{"formula": "Pd2Cu3In3", "sg": "P-62m", "xc": "PET-OMat-S (machine-learned potential)", "remark": "doubtful: it relaxed to a cell whose proportions differ from the given one's by over 8%", "bulk elastic modulus [GPa]": 97}
{"formula": "VGe", "sg": "P213", "xc": "MACE-MPA-0 (machine-learned potential)", "remark": "without LO-TO splitting", "maximum zone-center phonon frequency (no LO-TO splitting) [cm-1]": 290}
{"formula": "RuTa5", "sg": "Cmmm", "xc": "DFT-HSE06", "wavenumber of the lowest-lying optical phonon at the Brillouin zone centre (negative if imaginary) [cm-1]": 105.7}
{"formula": "IrMnTaTi", "sg": "F-43m", "xc": "DFT-r2SCAN", "lattice constant a [Å]": 6.187, "volumetric mass density [g/cc]": 13.35, "average nearest-neighbor distance [Å]": 2.679}